[HSE06] GaSe₂ [P1, no. 1]: calculated bandgap energy = 1.60 eV
[r2SCAN+rVV10] C18H34Ge4S2 [P-1]: m_e* = 5.50 m_0
[r2SCAN+U] MnTi(PO₄)₂ [P2₁/m, no. 11]: DOS effective mass m_d* of the conduction band = 16 m_0, effective conduction band density of states (300 K) = 1.6e+21 per cm³, ΔE to next CB (same spin) = 0.00 eV, valence band DOS mass = 17 m_0, effective density of states at the valence band edge at 300 K = 1.7e+21 per cm³, energy separation to the next valence band of the same spin = 0.07 eV
[r2SCAN+U] RaCuFeF₇ [C2, no. 5]: max. atomic-sphere spin moment m_s = 4.03 μB, altermagnetic stabilisation energy, min E_other − min E_AM = -1.4 meV per magnetic atom
[r2SCAN] Mg₂Au₂Al₃ [C2/m, no. 12]: reflectivity at 450 nm = 64 %, reflectivity at 550 nm = 61 %, reflectivity at 633 nm = 65 %, reflectivity at 650 nm = 65 %
[HSE06] BaSeS [Cccm, no. 66]: calculated bandgap energy = 1.56 eV
[r2SCAN] La₂MgPd₃Ga₄ [P4̄m2, no. 115]: partial DOS of La 5d states at E_F per eV and La atom = 0.92, partial DOS of La 4f states at E_F per eV and La atom = 0.088, partial DOS of Pd 4d states at E_F per eV and Pd atom = 0.23, partial DOS of Ga 4s states at E_F per eV and Ga atom = 0.033, partial DOS of Ga 4p states at E_F per eV and Ga atom = 0.72
[r2SCAN] Y₂IrSi [P2₁/m, no. 11]: spectral width of the hyperbolic regime = 0.00 eV, mean ε2 over 800–2500 nm (interband only, no Drude term) = 39
[HSE06] NaTlBeCl4 [P21/m]: calculated bandgap energy = 5.41 eV
[r2SCAN+rVV10] Li₂BaSnSe₄ [I4̄2m, no. 121]: Bader partial charge averaged over Li sites = 0.89 e, Bader partial charge averaged over Ba sites = 1.48 e, Bader partial charge averaged over Sn sites = 1.31 e, Bader partial charge averaged over Se sites = -1.14 e
[r2SCAN] Y₂Rh₂Al [C2/c, no. 15]: unsigned quadrupole coupling constant (QCC) of Al = 7.93 MHz, maximum aluminum nuclear quadrupole resonance (NQR) frequency = 2.33 MHz
[r2SCAN] TaNb₃W₄ [Pmmm, no. 47]: calculated bandgap energy = 0.00 eV
[r2SCAN+rVV10] C₈H₁₈N₄O₆ [P2₁/c, no. 14]: formation enthalpy = -0.52 eV atom⁻¹
[r2SCAN+rVV10 shifted to the HSE06 gap] C₁₂H₈N₂NaO₈P [P1̄, no. 2]: calculated onset energy in excess of the band gap E_g = 0.04 eV, threshold energy for direct absorption of 10 per micrometer = 3.55 eV, direct absorption coefficient at 589 nm = 0.00 per μm, theoretical maximum power conversion efficiency of a 0.5 μm thick solar cell from direct absorption = 1.1 %
[r2SCAN] Zr4AuGe [P4/mcc] (remark: metallic, and in good metals electrons carry most of the heat): Pugh's ratio B/G = 2.48, speed of sound (longitudinal) = 4.71 km s⁻¹, shear wave velocity = 2.41 km s⁻¹, v_m = 2.70 km s⁻¹, Debye temperature θ_D = 293 K, κ_ph,min = 0.70 W m-1 K-1
[r2SCAN] V₅Si [Cmmm, no. 65]: elastic stiffness constant C11 = 256 GPa, elastic stiffness constant C12 = 139 GPa, elastic stiffness constant C13 = 156 GPa, elastic stiffness constant C22 = 277 GPa, elastic stiffness constant C23 = 135 GPa, elastic stiffness constant C33 = 258 GPa